amorphous InGaZnO4 (cooled at 3 K/ps), Ga atom (neighbours O at 1.81, 1.82 and 1.86 Å; H at 1.61 Å; nearest metal Zn at 2.98 Å; 1.61 Å from the defect) at an O vacancy holding one H (charge +1; as H on metal; the missing O was bonded to 2 Ga and 1 Zn; nearest metals Ga at 1.7 Å, Zn at 1.8 Å, Ga at 2.1 Å, Zn at 3.6 Å and In at 3.6 Å) by HSE06 ΔSCF on r2SCAN geometries (remark: not checked against measurements; a learned potential made the glass; includes a lasting rearrangement of the glass; without the cell's charged background, about 0.2 eV higher per unit of positive charge) → Ga 2p binding energy relative to the average for gallium in the defect-free film -0.06 eV
amorphous Ga2O3, Ga atom (neighbours O at 1.94, 1.95, 1.95 and 2.05 Å; H at 1.62 Å; nearest metal Ga at 2.93 Å; 1.62 Å from the defect) at an O vacancy holding one H (charge -1; as H on metal; the missing O was bonded to 3 Ga; nearest metals Ga at 1.6 Å, Ga at 1.9 Å, Ga at 2.4 Å, Ga at 3.2 Å and Ga at 3.5 Å) by LAK ΔSCF on r2SCAN geometries (remark: not checked against measurements; a learned potential made the glass; metals trap two of the electrons, and in HSE06 such forms are almost never as stable as charge +1; without the cell's charged background, about 0.2 eV higher per unit of positive charge) → Ga 2p binding energy relative to the average for gallium in the defect-free film 0.21 eV